Simulation summary

orthorhombic ZrTi2V2N5 [Immm] (ε_biax = -0.5% in the (001) plane) was studied in PBE, where its longest Ti bond length in the first coordination shell equals 2.218 Å and its relative change in the (001) interplanar spacing equals 0.345 %.
Within PBE, orthorhombic perovskite BaTiO3 (ε_biax = +1.2% in the (100) plane) is found to have a longest Ti bond length in the first coordination shell of 1.992 Å and a relative change in the (100) interplanar spacing of -0.822 %.
orthorhombic TiTaNbRu3 [Amm2] (ε_biax = -3.6% in the (010) plane) was studied in r2SCAN, where its longest Ti bond length in the first coordination shell equals 2.733 Å and its relative change in the (010) interplanar spacing equals 4.041 %.
orthorhombic TiPtSi2 [Pmn2_1] (ε_biax = +0.75% in the (001) plane) was studied in PBE, where its longest Ti bond length in the first coordination shell equals 2.756 Å and its relative change in the (001) interplanar spacing equals -0.676 %.
Within PBE, monoclinic TiNb2N3 [C2/m] (ε_biax = -2.4% in the (001) plane) is found to have a longest Ti bond length in the first coordination shell of 2.121 Å and a relative change in the (001) interplanar spacing of 2.486 %.
monoclinic ordered Zr0.5Ti0.5O2 [Cm] (ε_biax = +2.4% in the (010) plane) was studied in PBEsol, where its longest Ti bond length in the first coordination shell equals 2.364 Å and its relative change in the (010) interplanar spacing equals -1.881 %.
Within r2SCAN, orthorhombic NbTi3Si2Ge2 [Pmmm] (uniaxial strain ε = +1% along [001]) is found to have a longest Ti bond length in the first coordination shell of 2.984 Å and an average strain perpendicular to the loading direction of -0.410 %.
orthorhombic Ba2SrTi3O9 [Cmmm] (uniaxial strain ε = -1.5% along [001]) was studied in PBE, where its longest Ti bond length in the first coordination shell equals 2.027 Å and its average strain perpendicular to the loading direction equals 0.399 %.
Within r2SCAN, monoclinic HfTiGe2Si2 [C2] (uniaxial strain ε = +1.6% along [001]) is found to have a longest Ti bond length in the first coordination shell of 3.374 Å and an average strain perpendicular to the loading direction of -0.292 %.
orthorhombic Ba3Ti2O7 [Fmm2] (ε_biax = -1% in the (001) plane) was studied in PBEsol, where its longest Ti bond length in the first coordination shell equals 2.077 Å and its relative change in the (001) interplanar spacing equals 0.604 %.
Within PBE, monoclinic ordered TiSi0.625Ge0.375 [C2/m] (ε_biax = -1% in the (100) plane) is found to have a longest Ti bond length in the first coordination shell of 3.108 Å and a relative change in the (100) interplanar spacing of 1.436 %.
Within PBEsol, monoclinic ordered Hf0.25Ti0.75Si [Pm] (ε_biax = +0.5% in the (001) plane) is found to have a longest Ti bond length in the first coordination shell of 2.811 Å and a relative change in the (001) interplanar spacing of -0.432 %.
orthorhombic Ti2MoVSi4 [Pmm2] (ε_biax = +3% in the (010) plane) was studied in PBE, where its longest Ti bond length in the first coordination shell equals 3.026 Å and its relative change in the (010) interplanar spacing equals -2.557 %.
C54 TiSi2 (ε_biax = +1.5% in the (010) plane) was studied in PBE, where its longest Ti bond length in the first coordination shell equals 2.786 Å and its relative change in the (010) interplanar spacing equals -0.242 %.
orthorhombic CuCoTiO4 [Imma] (ε_biax = -1% in the (001) plane) was studied in PBEsol, where its longest Ti bond length in the first coordination shell equals 1.971 Å and its relative change in the (001) interplanar spacing equals 1.305 %.
orthorhombic TiV2NbO8 [Cmm2] (applied [001]–[100] shear of +3%) was studied in PBE (remark: doubtful), where its longest Ti bond length in the first coordination shell equals 2.084 Å.